First-principles data

compound & case & method & remark & result \\
\hline
Ge(111) with one H on each top Ge atom & etch step (*Ge)3Ge(OCH3) + HCl(g) → (*Ge)2GeCl(OCH3) + *GeH (HCl breaking the Ge-Ge back bond), 1.25 nm² cell & r²SCAN+rVV10 & this method missed its lab check on barriers & activation energy Ea, referenced to the adsorbed state 1.91 eV; transition state energy with respect to the separated reactants 1.46 eV; reverse barrier 1.31 eV \\
amorphous SiO2 carrying 2.1 O-bound trimethylsilyl groups and 2.1 OH on each square nanometer & etch step (*O)3Si(OH) + HF(g) + HF(g) → (*O)3SiF + HF(g) + H2O(g) (HF replacing OH, with a second HF as the proton's relay), at the Si that starts bonded to O at 1.60, O at 1.61, O at 1.62 and O at 1.65 Å, whose 1.62 Å bond breaks, 1.45 nm² cell & HSE06-D3(BJ)//r²SCAN+rVV10 & r2SCAN+rVV10 missed its lab check on barriers; one patch of a glass that a learned potential made; one site of one small amorphous model & forward barrier from the adsorbed state 1.03 eV; TS energy relative to isolated reactants 0.02 eV; activation energy of the reverse reaction starting from the adsorbed products 0.93 eV; overall energy barrier (largest increase from any state to a subsequent one, including desorption) 1.03 eV \\
hydroxylated monoclinic HfO2(-111), with 2.3 terminal OH and 2.3 bridging OH per nm² & reaction Cr(CO)6 → Cr(CO)5* + CO (neutral ligand's displacement), 1.31 nm² cell & HSE06-D3(BJ)//r²SCAN+rVV10 & not checked against measurements; a more strongly bound state lies off this path; the barrier may be largely the molecule's release from another site & Ea (relative to the adsorbed state) 1.58 eV; overall energy barrier including desorption (largest rise from any state to a later one) 1.58 eV \\
biaxially strained GaN(10-10) (−1.5% in plane, otherwise clean) & reaction H* + H* → H2(g) (recombinative desorption) at two bonded surface atoms (Ga-H and N-H), 1.28 nm² cell & ωB97M-V//r²SCAN+rVV10 & r2SCAN+rVV10 missed its lab check on barriers & energy barrier 2.73 eV; reverse reaction barrier relative to the adsorbed product state 0.86 eV \\
otherwise H-covered diamond(110) & reaction H(g) + CH3* → CH4(g) (abstraction by a radical) at a surface C atom, a neighbouring C bears H, 1.07 nm² cell & r²SCAN+rVV10 & this method missed its lab check on barriers & Ea (relative to the adsorbed state) 0.77 eV; ETS relative to separated reactants 0.74 eV; reverse reaction barrier relative to the adsorbed product state 2.87 eV; overall energy barrier including desorption (largest rise from any state to a later one) 0.77 eV \\
non-crystalline GeSe & reaction Ge-Se + H2O → Ge-OH + H-Se of one molecule with one Ge-Se bond, at the bond with the lowest transition state found & r²SCAN on r²SCAN+rVV10 geometries & barely checked against measurements; a learned potential made the glass; probably about 0.2 eV too low, to judge by coupled cluster on molecules & activation energy Ea from the lowest-energy pre-reaction state at the bond 0.69 eV \\
amorphous AlOF & ligand transfer F* + Zn(CH3)2 → CH3* + ZnF(CH3), which hands CH3 to a top Al atom (originally bonded to 4 F and 2 O), 1.39 nm² cell & RPBE//r²SCAN+rVV10 & r2SCAN+rVV10 missed its lab check on barriers; a higher saddle may lie on the way; a lower path may exist; one site of one small amorphous model; the barrier may be largely the molecule's release from another site; the starting site has a lower form & activation energy Ea, referenced to the adsorbed state 1.20 eV; transition state energy with respect to the separated reactants 1.72 eV; activation energy of the reverse reaction, measured from the adsorbed products 0.77 eV \\
hydroxylated α-phase Al2O3(0001) at 15.3 bridging OH per nm² & reaction O-H* + TaF5 → O-TaF4* + HF (first ligand exchange), 1.37 nm² cell & r²SCAN+rVV10 & this method missed its lab check on barriers & forward barrier from the adsorbed state 0.64 eV; TS energy relative to isolated reactants -1.39 eV; reverse barrier height measured from the adsorbed product state 0.93 eV; overall energy barrier including desorption (largest rise from any state to a subsequent one) 0.76 eV \\
non-crystalline HfSiO4 & reaction Si-O + CH3OH → Si-OCH3 + H-O of one molecule with one Si-O bond, at one 1.62 Å bond picked for a low transition state, with the attacked Si bonded to 4 O, and the leaving O to 1 Si and 2 Hf at angles of 93° and 171° to the bond & r²SCAN on r²SCAN+rVV10 geometries & barely checked against measurements; a learned potential made the glass; other bonds change too; probably about 0.2 eV too low, to judge by coupled cluster on molecules; the search is unsure in glasses with a metal; the highest of 2 saddles; includes the molecule's move from another atom, where it may react more easily; the attacked bond doesn't fully break; a higher saddle may lie on the way & activation energy Ea from the lowest-energy pre-reaction state at the bond 1.33 eV \\
clean zincblende ZnS(110) & etch step *Zn + *SH + HCl(g) → *Zn-Cl + H2S(g) (HCl turning SH into H2S; once the site has reacted with 1 HCl), 1.22 nm² cell & rev-vdW-DF2//r²SCAN+rVV10 & not checked against measurements; a barrierless path may exist & activation energy Ea, referenced to the adsorbed state 0.77 eV; transition state energy with respect to the separated reactants 0.17 eV \\
bare (110) facet of InP & etch step (*P)2(*PF)InF → the surface without it + InF(g) (InF leaving; once the site has reacted with 1 F2), 1.47 nm² cell & HSE06-D3(BJ)//r²SCAN+rVV10 & not checked against measurements; the products lie above the transition state; the saddle covers only part of the step & reaction barrier 2.49 eV; overall barrier including desorption (largest rise from any state to a later one) 2.98 eV \\
OH-terminated amorphous Ta2O5 (4.7 OH/nm²) & reaction O-H* + O-Zr(NMe2)3* → (O)2Zr(NMe2)2* + HNMe2 (later ligand exchange; following O-H* + Zr(NMe2)4 → O-Zr(NMe2)3* + HNMe2; the grafted Zr is bonded to two O and one OH of the surface), 1.27 nm² cell & RPBE//r²SCAN+rVV10 & r2SCAN+rVV10 missed its lab check on barriers; one patch of a glass that a learned potential made; the proton has already passed before the step; the saddle may be that of another motion; the starting fragment isn't quite the equation's & energy barrier measured from the start of the path 0.10 eV; reverse reaction barrier relative to the adsorbed product state 0.12 eV; overall energy barrier including desorption (largest rise from any state to a later one) 0.10 eV \\
Ru(10-10) with 1.1 Cl per nm² on its terrace & etch step *RuOCl2 + *Cl → RuOCl3(g) (the Ru is an adatom, and takes Cl from the terrace), 0.92 nm² cell & RPBE//r²SCAN+rVV10 & not checked against measurements; its electronic state is in doubt; r2SCAN+rVV10's magnetism here may be an artefact & reaction barrier 0.52 eV; activation energy of the reverse reaction, measured from the adsorbed products -0.05 eV \\
H-covered Si(001)-2×1 & reaction Si(SiH3)4(g) + H* → Si(SiH3)3* + SiH4(g) (exchange with a surface group; the two bonds swap partners) at a surface Si atom, 2.36 nm² cell & HSE06-D3(BJ)//r²SCAN+rVV10 with a ωB97M-V cluster correction & not checked against measurements & forward barrier from the adsorbed state 2.81 eV; TS energy relative to isolated reactants 2.07 eV; reverse barrier height measured from the adsorbed product state 2.92 eV; overall energy barrier including desorption (largest rise from any state to a subsequent one) 2.81 eV \\
m-ZrO2(-111) fluorinated to 18.0 F per nm² & ligand transfer F* + SiBr4 → Br* + SiFBr3, which hands Br to a top Zr atom (originally bonded to 5 F and 3 O), 1.33 nm² cell & r²SCAN+rVV10 & this method missed its lab check on barriers; no saddle was found; the product has a lower form; the starting site has a lower form; the surface is metastable, as it has a lower form & activation energy Ea, referenced to the adsorbed state 1.14 eV; overall barrier including desorption (largest rise from any state to a later one) 1.14 eV \\
F-covered RuAl(110) (4.0 F/nm² on the terrace) & etch step *RuF + *F → RuF2(g) (the Ru is an adatom, and takes F from the terrace), 1.00 nm² cell & RPBE//r²SCAN+rVV10 & not checked against measurements; its electronic state is in doubt; r2SCAN+rVV10's magnetism here may be an artefact & reaction barrier 1.07 eV; activation energy of the reverse reaction, measured from the adsorbed products 0.04 eV \\
bare wz-ZnO(10-10) slab & etch step CF3I(g) → CF3 (on 1 O) + I (on 2 Zn) (CF3I breaking its C-I bond), 1.34 nm² cell & rev-vdW-DF2//r²SCAN+rVV10 & not checked against measurements & forward barrier from the adsorbed state 1.55 eV; TS energy relative to isolated reactants 0.71 eV; reverse barrier 3.39 eV \\
β-Si3N4(0001) with 6.0 NH2 and 6.0 NH per nm² & etch step (*N)2(*NH)Si(OH) + HCl(g) → (*N)2(*NH)SiCl + H2O(g) (HCl replacing OH), 1.50 nm² cell & RPBE//r²SCAN+rVV10 & r2SCAN+rVV10 missed its lab check on barriers; a higher saddle may lie on the way; a proton is already shared or passed in the adsorbed state & forward barrier from the adsorbed state 2.32 eV \\
amorphous SiOCN with 11% H (modelled as Si40O40N18C10H14) & reaction Si-C + CH3OH → Si-OCH3 + H-C of one molecule with one Si-C bond, at the bond with the lowest transition state found & r²SCAN on r²SCAN+rVV10 geometries & barely checked against measurements; the glass is a bond-switching model; probably about 0.2 eV too low, to judge by coupled cluster on molecules & activation energy Ea from the lowest-energy pre-reaction state at the bond 0.10 eV \\
ZrF4 (β polymorph), (100) surface & ligand transfer F* + TiBr4 → Br* + TiFBr3, which hands Br to a top Zr atom (originally bonded to 6 F), 1.54 nm² cell & rev-vdW-DF2//r²SCAN+rVV10 & r2SCAN+rVV10 missed its lab check on barriers; a higher saddle may lie on the way; the saddle may be that of another motion & activation energy Ea, referenced to the adsorbed state 0.16 eV; transition state energy with respect to the separated reactants -0.31 eV; activation energy of the reverse reaction, measured from the adsorbed products 0.07 eV \\
(11-20)-oriented 4H-SiC with its surface capped by H atoms & reaction SiH2Cl2(g) + H* → SiH2Cl* + HCl(g) (exchange with a surface group; the molecule's Si atom gives one of its own H atoms to the leaving group, and takes the surface's) at a surface Si atom, 1.07 nm² cell & RPBE//r²SCAN+rVV10 & not checked against measurements; a lower path may exist & forward barrier from the adsorbed state 2.84 eV; TS energy relative to isolated reactants 3.00 eV; reverse barrier height measured from the adsorbed product state 1.74 eV; overall energy barrier including desorption (largest rise from any state to a subsequent one) 3.00 eV \\
otherwise clean AlN(10-10) surface & reaction In(CH3)2* + H* → InCH3* + CH4(g) (elimination from an adsorbed fragment; the group's CH3 leaves with the other site's H) at two bonded surface atoms (Al-H and N-In(CH3)2), 1.23 nm² cell & rev-vdW-DF2//r²SCAN+rVV10 & not checked against measurements; a higher saddle may lie on the way; the forward barrier counts from a state in which a bond has already changed; the saddle covers only a later part of the step; the surface rearranged as it relaxed & activation energy measured from the first image of the path 1.27 eV \\
hydrogenated amorphous Si network (H12Si108) in which 10% of the atoms are H & reaction Si-H + NH3 → Si-NH2 + H2 of one molecule with one Si-H bond, at one 1.5 Å bond picked for a low transition state, with the attacked Si bonded to H at 1.50, Si at 2.32, Si at 2.36 and Si at 2.37 Å, and the leaving H to 1 Si & PBE0-D3(BJ) on r²SCAN+rVV10 geometries & barely checked against measurements; a learned potential made the glass; probably about 0.2 eV too low, to judge by coupled cluster on molecules; the highest of 2 saddles & activation energy Ea from the lowest-energy pre-reaction state at the bond 0.72 eV \\
a-InGaZnO4 at a surface coverage of 6.9 OH/nm² & reaction O-H* + W(NtBu)2(NMe2)2 → O-W(NtBu)2(NMe2)* + HNMe2 (first ligand exchange), 1.16 nm² cell & r²SCAN+rVV10 & this method missed its lab check on barriers; crowded by its periodic images; one patch of a glass that a learned potential made & forward barrier from the adsorbed state 0.27 eV; TS energy relative to isolated reactants -1.24 eV; reverse barrier height measured from the adsorbed product state 0.65 eV \\
otherwise Cl-covered Ge(001)-2×1 & reaction Cl* + H* → HCl(g) (recombinative desorption) at the two atoms of one dimer (Ge-Cl and Sn-H), 2.56 nm² cell & HSE06-D3(BJ)//r²SCAN+rVV10 with a ωB97M-V cluster correction & r2SCAN+rVV10 missed its lab check on barriers & energy barrier 1.73 eV; reverse reaction barrier relative to the adsorbed product state 0.88 eV; overall energy barrier including desorption (largest rise from any state to a later one) 1.73 eV \\
bare (110) facet of GaP & etch step CH2F2(g) → CH2F (on 1 P) + F (on 1 Ga) (CH2F2 breaking its C-F bond), 1.25 nm² cell & r²SCAN+rVV10 & not checked against measurements & activation energy Ea, referenced to the adsorbed state 0.83 eV; transition state energy with respect to the separated reactants 0.42 eV; reverse barrier 1.75 eV; Ea,overall (largest rise from any state to a later one) 0.83 eV \\
otherwise clean Si(001)-2×1, with its top layer of Ge & reaction CH2CH(CH3)2* → H* + CH2C(CH3)2(g) (β-hydride elimination; the group's β H atom goes to a surface Ge atom that is two bonds from its site) at the two atoms of one dimer (Ge-CH2CH(CH3)2 and Ge-H), 2.36 nm² cell & r²SCAN+rVV10 & not checked against measurements; a state with two lone dangling bonds may have a lower, spin-polarized form & energy barrier 1.34 eV; reverse barrier height measured from the adsorbed product state 0.55 eV; overall energy barrier including desorption (largest rise from any state to a subsequent one) 1.78 eV \\
H-passivated InN(000-1), except at the reaction site & reaction C2H5* + H* → C2H6(g) (recombinative desorption) at two neighbouring top atoms (N-C2H5 and N-H), H on three top atoms in four, 1.30 nm² cell & RPBE//r²SCAN+rVV10 & r2SCAN+rVV10 missed its lab check on barriers; a spin crossing wasn't calculated; its electronic state is in doubt & energy barrier 3.50 eV; reverse reaction barrier relative to the adsorbed product state 0.27 eV \\
non-crystalline Zr2Al2O7 & reaction Zr-O + H2 → Zr-H + H-O of one molecule with one Zr-O bond, at one 2.21 Å bond picked as typical, with the attacked Zr bonded to 7 O, and the leaving O to 2 Al and 1 Zr at angles of 97° and 139° to the bond & r²SCAN on r²SCAN+rVV10 geometries & barely checked against measurements; a learned potential made the glass; probably about 0.2 eV too low, to judge by coupled cluster on molecules; the search is unsure in glasses with a metal; includes the molecule's move from another atom, where it may react more easily; the attacked bond doesn't fully break; a higher saddle may lie on the way & activation energy Ea from the lowest-energy pre-reaction state at the bond 1.32 eV \\